Computed values

| formula | symmetry | theory | spectral width of the hyperbolic regime [eV] | mean interband ε″ (800–2500 nm) |
|---|---|---|---|---|
| LaNiZn | P-62m | r2SCAN | 0.00 | 45 |
| Cu2Mg4La | #136 | r2SCAN | 0.00 | 52 |
| PdRuNb2 | #123 | r2SCAN | 0.00 | 52 |
| Cu2PtLa2 | #12 | r2SCAN | 0.00 | 42 |